DFT results

| formula | symmetry | case | theory | result |
|---|---|---|---|---|
| IrTaNb<sub>2</sub>O<sub>8</sub> | No. 44 | - | PBEsol+DMFT | largest screened d-shell local moment in the paramagnetic phase 0.182 μB; instantaneous d-shell moment (maximum over sites) 1.418 μB; quasiparticle mass enhancement factor m*/m<sub>b</sub> 1.120 |
| CuMn<sub>3</sub> | No. 59 | - | PBEsol+DMFT | largest screened d-shell local moment in the paramagnetic phase 1.064 μB; instantaneous d-shell moment (maximum over sites) 2.328 μB; quasiparticle mass enhancement factor m*/m<sub>b</sub> 2.189 |
| TaTi2Se6 | C2/m | on the lattice of TaSn2Se6 | PBEsol+DMFT | largest screened d-shell local moment in the paramagnetic phase 0.286 μB; instantaneous d-shell moment (maximum over sites) 1.483 μB; quasiparticle mass enhancement factor m*/m<sub>b</sub> 1.233 |
| Mn<sub>2</sub>W | No. 227 | - | PBEsol+DMFT | largest screened d-shell local moment in the paramagnetic phase 0.428 μB; instantaneous d-shell moment (maximum over sites) 2.029 μB; quasiparticle mass enhancement factor m*/m<sub>b</sub> 1.411 |
| Sn<sub>4</sub>AgCo<sub>15</sub> | No. 123 | - | PBEsol+DMFT | largest screened d-shell local moment in the paramagnetic phase 1.314 μB; instantaneous d-shell moment (maximum over sites) 1.744 μB; quasiparticle mass enhancement factor m*/m<sub>b</sub> 2.864 |
| CuNiCo<sub>2</sub> | No. 11 | -3% [100] uniaxial strain | PBEsol+DMFT | largest screened d-shell local moment in the paramagnetic phase 0.937 μB; instantaneous d-shell moment (maximum over sites) 1.619 μB; quasiparticle mass enhancement factor m*/m<sub>b</sub> 2.346 |
| NiTa<sub>2</sub> | No. 139 | in the Ta<sub>2</sub>Pt lattice | PBEsol+DMFT | largest screened d-shell local moment in the paramagnetic phase 0.083 μB; instantaneous d-shell moment (maximum over sites) 1.055 μB; quasiparticle mass enhancement factor m*/m<sub>b</sub> 1.105 |
| CuPt<sub>5</sub>Co<sub>4</sub> | No. 123 | - | PBEsol+DMFT | largest screened d-shell local moment in the paramagnetic phase 1.307 μB; instantaneous d-shell moment (maximum over sites) 1.814 μB; quasiparticle mass enhancement factor m*/m<sub>b</sub> 2.737 |
| Rh<sub>3</sub>RbO<sub>6</sub> | No. 12 | in the RbCo<sub>3</sub>O<sub>6</sub> lattice | PBEsol+DMFT | largest screened d-shell local moment in the paramagnetic phase 0.379 μB; instantaneous d-shell moment (maximum over sites) 1.307 μB; quasiparticle mass enhancement factor m*/m<sub>b</sub> 1.383 |
| CuAgCo<sub>2</sub> | No. 119 | - | PBEsol+DMFT | largest screened d-shell local moment in the paramagnetic phase 1.118 μB; instantaneous d-shell moment (maximum over sites) 1.702 μB; quasiparticle mass enhancement factor m*/m<sub>b</sub> 3.320 |
| Co<sub>4</sub>TaSc<sub>3</sub> | No. 123 | - | PBEsol+DMFT | largest screened d-shell local moment in the paramagnetic phase 0.372 μB; instantaneous d-shell moment (maximum over sites) 1.472 μB; quasiparticle mass enhancement factor m*/m<sub>b</sub> 1.543 |
| ordered Fe<sub>3</sub>Sn<sub>0.5</sub>Si<sub>0.5</sub> | No. 123 | ε = +3.6% along [110], all other strain components zero | PBEsol+DMFT | largest screened d-shell local moment in the paramagnetic phase 2.440 μB; instantaneous d-shell moment (maximum over sites) 2.666 μB |